HfGe2O6 [P42/mnm]; HSE06; cell volume per atom: 10 Å³/atom
BaMg2P2 [P-3m1]; r2SCAN+rVV10; cell volume per atom: 25 Å³/atom
ZrPd2 [I4/mmm, No. 139]; r2SCAN+rVV10; cell volume per atom: 17 Å³/atom
ordered Hg0.2Cd0.8Te [I-4, No. 82]; HSE06; cell volume per atom: 35 Å³/atom
Na2MnS2 [Ibam, No. 72]; r2SCAN+rVV10; cell volume per atom: 21 Å³/atom
KI3 [Pnma]; r2SCAN; cell volume per atom: 43 Å³/atom
K2AsTe3 [P21/c]; r2SCAN+rVV10; cell volume per atom: 38 Å³/atom
Cr7(PO4)6 [P-1, No. 2]; r2SCAN+U; cell volume per atom: 11 Å³/atom
BaZn2O3 [Cmc21]; HSEsol; cell volume per atom: 15 Å³/atom
Mg2InSbN4 [Pmn2_1, No. 31]; HSE06; cell volume per atom: 14 Å³/atom
BiAl(BO3)2 [C2, No. 5]; r2SCAN0; cell volume per atom: 13 Å³/atom
BaRhBi [C2/m]; r2SCAN; cell volume per atom: 30 Å³/atom